DFT results

PET-MAD-S 1.6 (machine-learned potential) run on In2AlAs2Sb (space group I-4m2) finished: arithmetic mean of the Voigt and Reuss shear moduli = 27.58 GPa, E_Hill = 71.13 GPa, stiffness matrix element C11 = 97.65 GPa, stiffness matrix element C12 = 28.34 GPa, stiffness matrix element C13 = 43.71 GPa, stiffness matrix element C33 = 80.80 GPa